DFT results

formula & system & functional & remark & result \\
\hline
N_O-H complex near the a-HfO2/a-In2O3 interface & at a depth of 0.6 Å in amorphous In2O3 from interface 1 & HSE06 & one site in one model; includes a wider rearrangement of the stack; not checked against measurements & binding energy with respect to atomic H (positive = exothermic binding), q = +2 → +2 3.49 eV \\
C on Ga's site with added H near the interface of Al2O3 on GaN(0001) & 1.3 Å into the GaN from interface 1, the Ga face, (0001), of GaN against Al2O3 & r2SCAN & one site in one model; includes a wider rearrangement of the stack; the passivant doesn't stay bonded at the defect; not checked against measurements & binding energy with respect to atomic H (positive = exothermic binding), q = -2 → -2 4.08 eV \\